{"compound": "cubic Si", "space_group": "#227", "system": "substitutional As on the Si site at the interstitial-type Frank partial dislocation, Burgers vector 1/3⟨111⟩, line along ⟨110⟩, fault plane (111), core structure: 5/7 ring, with every atom fourfold, one defect per 15.4 Å of line", "method": "r²SCAN", "shortest interatomic distance from As in the bulk crystal (charge state +1) [Å]": 2.42, "Lowdin charge of As, bulk defect in charge state +1 [e]": 0.04}